Calculated properties

Task: estimate the ωB97M-V//r²SCAN+rVV10 with a CCSD(T) cluster correction result for the ligand transfer F* + Al(CH3)2(OCH3) → OCH3* + AlF(CH3)2, which hands OCH3 to a top Si atom (originally bonded to 3 O and 1 F) on low-cristobalite SiO2(101) with 4.9 F per nm² (1.63 nm² cell) (remark: not checked against measurements).
Answer: adsorption energy E_ads prior to reaction, with negative values for exothermic adsorption -1.22 eV and energy of the separated products relative to the separated reactants -0.35 eV

Task: estimate the rev-vdW-DF2 result for the reaction H2O* → OH* + H* on Mo(110) precovered with 6.2 I per nm² (1.12 nm² cell).
Answer: O–H distance in the transition state, breaking bond 1.22 angstrom, magnitude of the imaginary frequency at the transition state in the rigid-slab approximation 1303 cm⁻¹, net Bader charge on the adsorbate in the activated complex -0.38 e and ΔZPE‡ (forward) -0.18 eV

Task: estimate the DD-r²SCAN result for a complex of a hydrogen interstitial defect and an arsenic substitutional in diamond (carbon) (net spin 0 μB at charge +2 and 1 μB at charge +1) (remark: the pair isn't bound at some charges; such values missed their lab check).
Answer: vertical emission energy for radiative electron capture at charge state +2 3.13 eV, vertical photoionisation energy for electron release from charge state +1 5.35 eV, vertical PL energy, valence band hole captured by the defect at q = +1 0.24 eV and vertical optical transition energy for hole ionization at q = +2 2.45 eV

Q: What does PBEsol ΔSCF on r²SCAN+rVV10 geometries give for a surface W atom (bonded to 10 W, and to B and Cl of the adsorbate; level with the adsorbate-free surface's top heavy atom; one of 2 alike) beside the adsorbed product of the step BCl3 → BCl2* + Cl* on bare (110)-oriented tungsten surface (coverage 0.88 per nm²) (remark: its lab check passed, but had no case like this; the product may have lower forms)?
A: The BE(W 4f7/2) relative to the Fermi edge with single-line experimental calibration is 31.28 eV and the EB(W 4f7/2) − EB(substrate W 4f7/2) is -0.11 eV.

Task: estimate the HSE06 hybrid DFT result for a complex of yttrium substituting for lanthanum and yttrium substituting for lanthanum in hexagonal lanthanum(III) oxide (charge +1, spin 1/2, about Cs symmetry, nucleus: O with 2 Y at 2.28 Å, 1 O at 2.36 Å and 2 La at 2.50 to 2.74 Å, 2.36 Å from the atom with the most spin).
Answer: ¹⁷O HFC principal value Aii (lowest in magnitude) 5.35 MHz, ¹⁷O HFC principal value Aii (second largest in magnitude) 6.21 MHz, largest-magnitude principal value of the ¹⁷O hyperfine tensor -171 MHz and core-polarization contribution to the ¹⁷O isotropic hyperfine coupling constant 51.3 MHz

Task: estimate the r²SCAN+rVV10 result for the band of the symmetric C-H stretch of CH3 bonded to Ga (2 modes per cell) at the reacting site before the step O-GaMe2* + H2O → O-GaMe(OH)* + CH4 (earlier: GaMe3 binds at O-H and loses Me as CH4) on a-InGaZnO4 (6.9 OH/nm²) (1.2 nm² cell) (remark: such values missed their lab check in r2SCAN+rVV10; one small patch, and a learned potential made the glass).
Answer: harmonic frequency ω of the band's lowest-frequency mode 3007 cm⁻¹ and harmonic wavenumber of the highest mode in the band 3015 cm⁻¹

Q: What does r²SCAN+rVV10 on rescaled r²SCAN geometries give for the V_Al–Ar complex in AlCTi2 (#194) (Ar next to 6 Ti and 6 Al, including the vacancy's formation, Ar taken from Ar gas, removed Al referred to the pure element) (remark: not checked against measurements)?
A: The E_sol (no ZPE) is 5.07 eV and the impurity solution energy after r2SCAN zero-point correction is 5.10 eV.

Task: estimate the r²SCAN-D4/SMD//B3LYP-D4 result for the reaction Si(SiH3)(OH)2-SiH3 + H2O (Si-Si cleavage, aqueous, Si cluster model) (no further explicit waters, etchant at 1 mol/L, direct path with no adduct) (remark: this method missed its lab check).
Answer: Gibbs free energy barrier at 25 °C (largest rise from the reactants or any preceding minimum) 135.0 kJ mol⁻¹ and log10 of the Eyring rate constant per bond (s⁻¹) in pure water at 25 °C -10.9

Q: What does rev-vdW-DF2 on r²SCAN+rVV10 geometries give for Nb adatom on freestanding 1H-MoS2 (monolayer) with a triple S-column vacancy around one ring (remark: the same calculation in r2SCAN+rVV10 missed its lab check)?
A: The binding energy at the most stable site, relative to the free atom (positive = bound) is 7.68 eV, the transition-state energy for penetration relative to the free atom is -5.49 eV, the ΔE at the most stable site, relative to an adatom on the defect-free sheet is -4.71 eV and the energy difference between the penetration transition state and an adatom on the pristine sheet, positive if the transition state is higher is -2.53 eV.

Task: estimate the HSE06 on r²SCAN+rVV10 geometries result for (Sc, Mo):Hf0.5Zr0.5O2, antipolar orthorhombic Pbca, Sc/(all cations) = 12.5%, Mo/(all cations) = 6.25% (stress-free, one quasi-random Hf13Zr13Sc4Mo2O64 cell) (remark: not checked against measurements).
Answer: E_HOMO − E_HOMO(polar Pca2_1 phase), anion-aligned -0.11 eV and E_CBM − E_CBM(polar Pca21 phase), aligned at the anions -0.11 eV

Task: estimate the HISS result for a threefold-coordinated Ge defect (bonded to three Ge) to which Cl is added, near the interface of GeO2 on (001)-oriented Ge (1.4 Å into the Ge from interface 2) (remark: one site in one model; the site was built around H, so may be tight; a lower structure may be missing; not checked against measurements).
Answer: energy required to remove the Cl atom to a free neutral atom at fixed defect charge 0 2.27 eV, chlorine binding energy referenced to the free atom for a Fermi level at the germanium valence band edge (positive when bound) 2.27 eV, BE relative to gas-phase atomic Cl (EF = (EC + EV)/2 of Ge, positive = favorable binding) 2.16 eV and binding energy relative to an isolated Cl atom with the Fermi level at the Ge conduction band minimum (positive = bound) 1.69 eV

Q: What does HSE06 on r²SCAN geometries give for an O atom (bonded to 3 In; to 2 In and 1 Zn without the defect; 3.43 Å from the defect) at an O vacancy (charge +2; the missing O was bonded to 4 In; nearest metals In at 1.8 Å, In at 2.4 Å, In at 2.9 Å, In at 3.0 Å and Zn at 3.2 Å) in amorphous In-Zn mixed oxide with a molar In-to-Zn ratio of 5:1 (remark: such values missed their lab check; a learned potential made the glass)?
A: The ¹⁷O C_Q is 3.93 MHz.

Task: estimate the RPBE on r²SCAN geometries result for yttrium substituting for aluminum in titanium trialuminide (TiAl3) (#139) (the lowest of the inequivalent sites, rich limits set by the pure elements or spontaneous vacancies, ignoring other compounds) (remark: not checked against measurements).
Answer: Y impurity formation energy in the Ti-rich limit, referenced to bulk Y 0.83 eV and Y impurity formation energy in the Al-rich limit, referenced to bulk Y 1.34 eV

Q: What does r2SCAN meta-GGA give for a regular O atom near the interface of Al2O3 on cation-terminated In0.5Ga0.5As(001) (1.5 Å into the amorphous Al2O3 from interface 2, the lower cation-terminated (001) face of In0.5Ga0.5As against Al2O3, total charge +1, reaction: H in a bond of the channel → H on the interface's O) (remark: one path at one site in one model; the bonds that change differ from those named; the products have a lower arrangement; only H's modes are counted; not checked against measurements)?
A: The ZPE(TS) − ZPE(initial state), H isotope is -0.064 eV, the ZPE correction to the forward barrier (D) is -0.045 eV, the change in reverse barrier height due to zero-point energy, H case is -0.200 eV, the zero-point correction to the reverse barrier with deuterium is -0.141 eV, the ZPE correction to ΔE_rxn with ordinary hydrogen (protium) is 0.136 eV and the ZPE correction to the reaction energy (D) is 0.096 eV.

Task: estimate the HSE06 at r²SCAN's lattice result for a complex of calcium substituting for gallium and boron substituting for gallium in wurtzite gallium(III) nitride (charge -1, Cs symmetry) (remark: the structure may be metastable in r2SCAN).
Answer: length of the shortest B–N bond at the defect center 1.457 angstrom

Task: estimate the r2SCAN meta-GGA result for a free-standing 3.08 nm thick (100) film of TaN (Fm-3m) (14 atomic layers, 300 K, current along [001]) (remark: not checked against measurements; partly reconstructed from the ideal cut).
Answer: ballistic conductance per unit width for a Fermi level shift of -0.2 eV 48.5 G₀/nm, ballistic conductance per unit width for a Fermi level shift of -0.1 eV 50.3 G₀/nm, ballistic conductance per unit width for a Fermi level shift of +0.1 eV 51.2 G₀/nm and ballistic conductance per unit width for a Fermi level shift of +0.2 eV 50.7 G₀/nm